First-principles data

We ran r2SCAN+rVV10 on tricarbonyl(trimethylenemethane)ruthenium adsorbed on a full inhibitor layer of methanesulfonic acid (bound by MeSO3H → CH3SO3* + ½ H2; 5.6 per nm²), less one molecule per cell, on pristine (100) surface of TiN (1.78 nm² surface unit cell) (remark: its electronic state is in doubt) and found that its shortest hydrogen–oxygen distance, from the molecule to an inhibitor is 2.19 angstrom, its height of the precursor's Ru relative to the undisturbed layer's topmost non-H atom is 2.1 angstrom and its Q_Bader(adsorbate) is 0.00 e.
When the reaction Zr(NMe2)4 → C8H23N4Zr* + H* (by C-H scission; Zr(NMe2)4 = tetrakis(dimethylamido)zirconium) at a full inhibitor layer of butanethiol (bound by BuSH → C4H9S* + ½ H2; 6.1 per nm²), less one molecule per cell, on pristine W(110) (1.48 nm² surface unit cell) is calculated with r2SCAN+rVV10 (remark: not checked against measurements; from a constrained structure, not a true saddle; the reference layer relaxed to a lower form), the ΔE_TS (vs. separated reactants) is 3.30 eV, the activation barrier relative to the adsorbed state is 3.99 eV and the increase in TS energy caused by the inhibitor, relative to the uninhibited surface, each at its best site is 7.08 eV.
We ran transition-state theory on optB88-vdW//r2SCAN+rVV10 on the reaction MoOCl4 → MoOCl4(Cl)* (in which the surface's Si-Cl bond parts, with what it took from the surface in brackets) on Cl-terminated α-cristobalite SiO₂(101) (4.9 Cl/nm²) (1.63 nm² surface unit cell, gas-phase pressure of 10 Pa) (remark: r2SCAN+rVV10 missed its lab check on sticking probabilities) and found that its Arrhenius E_a of the reaction from the adsorbed state at 250 °C is 1.34 eV, its log10(k/s⁻¹) from the adsorbed state at 250 °C is -1.5, its log10(k_rev/s⁻¹) at 250 °C is 1.4 and its log10 of the forward rate per site in s⁻¹ at 250 °C, ignoring the reverse reaction is -9.4.
When the reaction HfCp(NMe2)3 → Hf(C5H5)(NMe2)2* + NMe2* (HfCp(NMe2)3 = (cyclopentadienyl)tris(dimethylamido)hafnium) on hydroxylated monoclinic HfO2(-111), with 2.3 terminal OH and 2.3 bridging OH per nm² (1.31 nm² cell) is calculated with rev-vdW-DF2//r2SCAN+rVV10 (remark: r2SCAN+rVV10 missed its lab check on barriers), the activation barrier relative to the adsorbed state is 0.42 eV and the ΔE_TS (vs. separated reactants) is -0.65 eV.
We ran ωB97M-V//r2SCAN+rVV10 on the reaction HfCl4 → HfCl3* + Cl* at a full inhibitor layer of aniline (bound by aniline → aniline*; 0.9 per nm²) on amorphous Al₂O₃ surface with 7.2 F atoms per nm² (1.11 nm² surface unit cell) (remark: not checked against measurements; one patch of a glass that a learned potential made; the slab has a lower form) and found that its ΔE_TS (vs. separated reactants) is -1.31 eV, its activation barrier relative to the adsorbed state is 0.24 eV and its increase in TS energy caused by the inhibitor, relative to the uninhibited surface, each at its best site is 0.20 eV.
We ran optB88-vdW//r2SCAN+rVV10 on the reaction [C4H9O3P]H* + MoCl5 → [C4H9O3P]MoCl4* + HCl at a full inhibitor layer of butylphosphonic acid (bound by BuPO3H2 → PC4H10O3* + ½ H2; 5.2 per nm²), less one molecule per cell, on clean c-TaN(100), distorted (1.54 nm² surface unit cell) (remark: not checked against measurements; a structure isn't fully relaxed; from a constrained structure, not a true saddle; its electronic state is in doubt; the ideal slab's distortion is peculiar to this cell; the reference layer relaxed to a lower form; the true top may be higher) and found that its ΔE_TS (vs. separated reactants) is 0.31 eV.
When the reaction O-H* + RuCp2 → O-Ru(C5H5)* + CpH (RuCp2 = bis(cyclopentadienyl)ruthenium) on disordered RuO₂/Ru(0001) with 3.8 OH nm⁻², a stand-in for ruthenium's native oxide (1.57 nm² surface unit cell, gas-phase pressure of 10 Pa) is calculated with transition-state theory on optB88-vdW//r2SCAN+rVV10 (remark: r2SCAN+rVV10 missed its lab check on sticking probabilities; its electronic state is in doubt; one patch of a glass that a learned potential made), the lg(r_net / s⁻¹) per site, competing pathways excluded, T = 150 °C is -3.2, the lg(r_net / s⁻¹) per site, competing pathways excluded, T = 250 °C is -2.4, the lg(r_net / s⁻¹) per site, competing pathways excluded, T = 350 °C is -1.9 and the lg(r_net / s⁻¹) per site, competing pathways excluded, T = 450 °C is -1.6.
When the reaction Ru(EtCp)2 → Ru(EtCp)* + EtCp* (opening one of the surface's Si-N bonds; Ru(EtCp)2 = bis(ethylcyclopentadienyl)ruthenium) on a-Si₃N₄ with 4.3 F/nm² and 4.3 NH/nm² (1.16 nm² surface unit cell) is calculated with ωB97M-V//r2SCAN+rVV10 (remark: not checked against measurements; its edge-sharing tetrahedra may be unusually reactive; one patch of a glass that a learned potential made; the slab has a lower form), the ΔE_rxn (separated reactants → adsorbed products) is 1.93 eV.
We ran r2SCAN+rVV10 on the reaction Ta(NtBu)(NMe2)3 → Ta(NtBu)(NMe2)2* + NMe2* (Ta(NtBu)(NMe2)3 = (tert-butylimido)tris(dimethylamido)tantalum) at a full inhibitor layer of butanethiol (bound by BuSH → C4H9S* + ½ H2; 5.7 per nm²) on bare Ru(0001) (1.57 nm² cell) (remark: not checked against measurements; a surface atom is drawn up, over an unknown barrier; from a constrained structure, not a true saddle) and found that its ΔE_TS (vs. separated reactants) is 6.50 eV, its activation barrier relative to the adsorbed state is 7.26 eV and its increase in TS energy caused by the inhibitor, relative to the uninhibited surface, each at its best site is 10.15 eV.
When the reaction O-H* + Ru(EtCp)2 → O-Ru(EtCp)* + EtCpH (Ru(EtCp)2 = bis(ethylcyclopentadienyl)ruthenium) at a full inhibitor layer of aniline (bound by aniline + OH* → C6H6N* + H2O; 4.3 per nm²), less one molecule per cell, on OH-terminated amorphous InGaZnO₄ (6.9 OH nm⁻²) (1.16 nm² surface unit cell) is calculated with HSE06-D3(BJ)//r2SCAN+rVV10 (remark: not checked against measurements; a spectator ligand has slipped on or left its metal; crowded by its periodic images; from a constrained structure, not a true saddle; one patch of a glass that a learned potential made; the slab has a lower form), the activation barrier relative to the adsorbed state is 3.96 eV.
When the reaction MoOCl(μ-O)* + H2 → MoHO(μ-O)* + HCl on Si(100)-(2×1), with one H on each dimer atom, carrying the product of Si-H* + MoO2Cl2 → Si-MoO2Cl* + HCl (with one of its O inserted into a bond of the surface) (1.18 nm² cell) is calculated with rev-vdW-DF2//r2SCAN+rVV10 (remark: not checked against measurements; a structure isn't fully relaxed; the precursor's own reaction is doubtful), the ΔE_rxn (separated reactants → adsorbed products) is 0.96 eV and the ΔE_rxn (separated reactants → separated products) is 1.68 eV.
When the reaction HfCl4 → HfCl3* + Cl* at a full inhibitor layer of (dimethylamino)trimethylsilane (bound by SiMe3(NMe2) → SiC3H9* + C2H6N*; 1.1 per nm²), less one molecule per cell, on (110)-oriented Mo with a (2×1) superstructure of O in threefold hollows (one O per two surface Mo atoms) (1.82 nm² surface unit cell) is calculated with optB88-vdW//r2SCAN+rVV10 (remark: not checked against measurements; from a constrained structure, not a true saddle), the ΔE_TS (vs. separated reactants) is -2.43 eV.
When H2 adsorbed on amorphous TiO₂ carrying chemisorbed O-Mo(PhEt)(PhEt·H)* (from Mo(PhEt)2 + O-H*, H added to one PhEt), 4.1 OH per nm² (1.46 nm² surface unit cell) is calculated with r2SCAN+rVV10 (remark: not checked against measurements; one patch of a glass that a learned potential made; the precursor's own reaction is doubtful), the molecular adsorption energy, E(surface + molecule) − E(surface) − E(molecule) is -0.08 eV.
We ran transition-state theory on rev-vdW-DF2//r2SCAN+rVV10 on the reaction Si3H8 → SiH(SiH3)2* + H* on bare (100)-oriented Si₀.₅Ge₀.₅ surface reconstructed into a p(2×2) pattern of tilted dimers (1.22 nm² surface unit cell, gas-phase pressure of 10 Pa) (remark: this method missed its lab check on sticking probabilities; a lower path may exist; one random arrangement of the alloy) and found that its Arrhenius E_a of the reaction from the adsorbed state at 250 °C is 0.30 eV, its log10(k/s⁻¹) from the adsorbed state at 250 °C is 8.7, its log10(k_rev/s⁻¹) at 250 °C is -3.7 and its log10 of the fraction of impinging molecules that react at 250 °C is -2.3.
When the reaction MoO2Cl2 → MoOCl2* + O* at a full inhibitor layer of butylphosphonic acid (bound by BuPO3H2 → PC4H10O3* + ½ H2; 5.4 per nm²) on pristine Co(0001) (1.47 nm² surface unit cell, gas-phase pressure of 10 Pa) is calculated with transition-state theory on optB88-vdW//r2SCAN+rVV10 (remark: not checked against measurements; a higher saddle may lie on the way; an unconfirmed saddle; the inhibitors move aside, over an unknown barrier; the top may be a constrained point on the way into the layer; with estimated vibrations), the Arrhenius E_a of the reaction from the adsorbed state at 400 °C is 4.48 eV, the log10(k/s⁻¹) from the adsorbed state at 400 °C is -21.1, the log10(k_rev/s⁻¹) at 400 °C is -3.8 and the log10 of the forward rate per site in s⁻¹ at 400 °C, ignoring the reverse reaction is -30.7.
We ran transition-state theory on rev-vdW-DF2//r2SCAN+rVV10 on H2 adsorbed on amorphous MoO3 with 4.1 OH per nm² (a model of molybdenum's native oxide), carrying the product of O-H* + Ru(tmm)(CO)3 → O-Ru(CO)3(tmm·H)* (1.46 nm² surface unit cell, gas-phase pressure of 10 Pa) (remark: not checked against measurements; one patch of a glass that a learned potential made) and found that its log₁₀ of the equilibrium fractional surface coverage of the undissociated molecule at 250 °C, reactions excluded is -6.0.
We ran transition-state theory on rev-vdW-DF2//r2SCAN+rVV10 (no better than guessing on published processes) on the initial uptake of tris(tert-butoxy)(hydroxy)silane with no inhibitor on clean Cu(111) vs. SiOCH modelled as methylated a-SiO₂ with 2.8 Si-CH₃/nm² and 1.4 OH/nm² (precursor partial pressure 10 Pa) (remark: this method missed its lab check on sticking probabilities; first steps on ideal surfaces, not a film's selectivity; one patch of a glass that a learned potential made; the slab may have a lower form; this approach missed its lab check on selectivity) and found that its lg of the substrate-to-substrate uptake rate ratio, Cu(111) divided by SiOCH, T = 150 °C is 6.3, its lg of the substrate-to-substrate uptake rate ratio, Cu(111) divided by SiOCH, T = 250 °C is 5.5 and its lg of the substrate-to-substrate uptake rate ratio, Cu(111) divided by SiOCH, T = 350 °C is 5.1.
We ran r2SCAN+rVV10 on HfCl4 adsorbed on a full inhibitor layer of p-toluidine (bound by toluidine → C7H8N* + ½ H2; 4.0 per nm²), less one molecule per cell, on pristine Cu(111) (1.48 nm² surface unit cell) (remark: not checked against measurements; it binds more strongly between the inhibitors) and found that its molecular adsorption energy, E(surface + molecule) − E(surface) − E(molecule) is -0.55 eV.
When the reaction MoO2Cl2 → MoOCl2* + O* on pristine Rh(111) (0.99 nm² surface unit cell, gas-phase pressure of 10 Pa) is calculated with transition-state theory on optB88-vdW//r2SCAN+rVV10 (remark: r2SCAN+rVV10 missed its lab check on sticking probabilities; its electronic state is in doubt; r2SCAN+rVV10's magnetism here may be an artefact; the product can fall back, so it assumes a further step that takes 1 s; with estimated vibrations), the lg(r_net / s⁻¹) per site, competing pathways excluded, T = 150 °C is -4.3, the lg(r_net / s⁻¹) per site, competing pathways excluded, T = 250 °C is -3.5, the lg(r_net / s⁻¹) per site, competing pathways excluded, T = 350 °C is -3.0 and the lg(r_net / s⁻¹) per site, competing pathways excluded, T = 450 °C is -3.8.
When the reaction PH2(tBu) → PH(tBu)* + H* (PH2(tBu) = (tert-butyl)phosphine) on bare Ge(100) in the p(2×2) buckled-dimer reconstruction (1.28 nm² surface unit cell, gas-phase pressure of 10 Pa) is calculated with transition-state theory on r2SCAN+rVV10 (remark: this method missed its lab check on sticking probabilities; a lower path may exist; the product can fall back, so it assumes a further step that takes 1 s), the lg(r_net / s⁻¹) per site, competing pathways excluded, T = 150 °C is 2.8, the lg(r_net / s⁻¹) per site, competing pathways excluded, T = 250 °C is 2.4, the lg(r_net / s⁻¹) per site, competing pathways excluded, T = 350 °C is 0.7 and the lg(r_net / s⁻¹) per site, competing pathways excluded, T = 450 °C is -1.2.
When the reaction [C2H5O]* + MoCl5 → Cl* + [C2H5O]MoCl4 at a full inhibitor layer of ethanol (bound by EtOH + OH* → C2H5O* + H2O; 3.4 per nm²), less one molecule per cell, on amorphous WO₃ with 4.1 OH/nm² (model of the native oxide on W) (1.46 nm² surface unit cell) is calculated with HSE06-D3(BJ)//r2SCAN+rVV10 (remark: not checked against measurements; a higher saddle may lie on the way; a lower path may exist; an unconfirmed saddle; one patch of a glass that a learned potential made), the ΔE_TS (vs. separated reactants) is 1.00 eV and the activation barrier relative to the adsorbed state is 2.14 eV.
When the initial uptake of tetrakis(dimethylamido)molybdenum with no inhibitor on disordered RuO₂ layer with 3.8 OH per nm² on Ru(0001), modelling ruthenium's native oxide, vs. non-crystalline SiO₂ with 4.1 OH per nm² (precursor partial pressure 10 Pa) is calculated with transition-state theory on optB88-vdW//r2SCAN+rVV10 (no better than guessing on published processes) (remark: r2SCAN+rVV10 missed its lab check on sticking probabilities; first steps on ideal surfaces, not a film's selectivity; one patch of a glass that a learned potential made; the slab has a lower form; this approach missed its lab check on selectivity; uptake on SiO2 may be too high; uptake on oxidised Ru may be too high), the log₁₀(r(oxidised Ru)/r(SiO₂)), T = 150 °C is 0.0, the log₁₀(r(oxidised Ru)/r(SiO₂)), T = 250 °C is 0.0 and the log₁₀(r(oxidised Ru)/r(SiO₂)), T = 350 °C is 0.0.
We ran rev-vdW-DF2//r2SCAN+rVV10 on the reaction MoH(C5H5)2* + H2 → MoH2(C5H5)2* + H* (with that H on an atom that held the fragment, and then MoC10H12 leaves to the gas) on amorphous Ta₂O₅ (4.7 OH per nm²) after chemisorption of molybdenocene dihydride (MoCp2H2) as O-MoH(C₅H₅)₂* at O-H* sites with release of H₂ (1.27 nm² surface unit cell) (remark: not checked against measurements; one patch of a glass that a learned potential made; the precursor's own reaction is doubtful; the slab has a lower form) and found that its ΔE_rxn (separated reactants → adsorbed products) is -0.18 eV, its ΔE_rxn (separated reactants → separated products) is 1.01 eV and its reaction energy for desorption of the gaseous product is 1.19 eV.